First-principles data

With r2SCAN+rVV10, we obtain for the (001) surface of Sr2TcO4 (space group I4/mmm) (19.2 Å film) a work function φ of 2.00 eV. Calculations on the Ca2AuGa (010) surface (space group Amm2) (4.1 Å thick) with PBEsol yield a work function φ of 2.45 eV. Calculations on the (110) surface of HfZr2TiN4 (space group P4mm) (6.7 Å film) with r2SCAN yield a work function φ of 2.14 eV. With LDA, we obtain for a (110) film of ZnAl3 (about 8 Å thick ({100} on the underlying cubic axes), with In for the outermost Al) a work function φ of 4.10 eV. With PBEsol, we obtain for the TaNb2W8 (001) surface (space group C2/m) (13.7 Å thick) a work function φ of 3.98 eV. Calculations on the TaNb4Ge3 (101) surface (space group I4/mcm) (9.1 Å thick) with rev-vdW-DF2 yield a work function φ of 4.37 eV. Calculations on the (101) surface of Ta5W4Pd (space group P4/mmm) (12.7 Å film) with SG4 yield a work function φ of 3.90 eV. Calculations on a sheet of TaWO4 (space group Cm) (2 layers) with HSE06+D3(BJ) yield a work function φ of 7.52 eV. Calculations on a (110)-cut slab of Sr2PdCuAs4 (roughly 8 angstroms thick, using the ordered phase's crystallographic axes, outermost palladium atoms replaced by nickel) with PBEsol yield a work function φ of 3.72 eV. With PBEsol, we obtain for a (100)-cut slab of RhPt5 (~10 Å thick, outermost Pt replaced by Pd) a work function φ of 5.17 eV. With HSE06, we obtain for the LuLaO2 (11-20) surface (space group R-3m) (5.1 Å thick) a work function φ of 2.86 eV. With r2SCAN, we obtain for the ScTiSnN (10-10) surface (space group P63mc) (13.7 Å thick) a work function φ of 3.49 eV.